{"formula": "bare anatase TiO2(101)", "case": "surface Ti atom (bonded to 5 O and H, and to C of the adsorbate; 0.7 Å below the adsorbate-free surface's top heavy atom) beside intact adsorbed AlEt3, coverage 0.86 per nm²", "xc": "PBEsol ΔSCF on r2SCAN+rVV10 geometries", "remark": "its lab check passed, but had no case like this; at best metastable, as a reacted form is lower; less sure, as electrons probably drifted into a level that the hole pulls down; less sure for a transition metal in a compound", "Ti 2p3/2 core-level shift with respect to the substrate line [eV]": -0.26}
{"formula": "clean C54-TiSi2(001)", "case": "surface Ti atom (bonded to 7 Si, and to O of the adsorbate; 0.1 Å below the adsorbate-free surface's top heavy atom; one of 2 alike) beside reacted SO2 (split into 2 × O (on Si and Ti) and S (on Si and Ti)), areal coverage of 0.64 per square nanometer", "xc": "PBEsol ΔSCF on r2SCAN+rVV10 geometries", "remark": "its lab check passed, but had no case like this; the thin slab distorts; the surface is metastable, as it has a lower form; other products may be lower", "Ti 2p3/2 core-level shift with respect to the substrate line [eV]": 0.47}
{"formula": "clean (100) surface of TiN", "case": "surface Ti atom (bonded to 5 N, and to S of the adsorbate; 0.1 Å below the adsorbate-free surface's top heavy atom) beside intact adsorbed SO2, areal coverage of 0.86 per square nanometer", "xc": "RPBE ΔSCF on r2SCAN+rVV10 geometries", "remark": "its lab check passed, but had no case like this", "Ti 2p3/2 core-level shift with respect to the substrate line [eV]": 0.01}